Simulation summary

We ran TM on the (100) surface of YAu3Ga2 [C2/m] (22.9 Å film) (remark: doubtful: it includes the strain energy of another functional's geometry) and found that its specific surface energy is 1.3 J m-2.
When a neutral C vacancy in MgTi3C [Pm-3m] (40-atom cell) is calculated with DFT-LDA, the electronic DOS in a window of about ±0.4 eV centered on the Fermi energy is 0.787 states/eV per atom.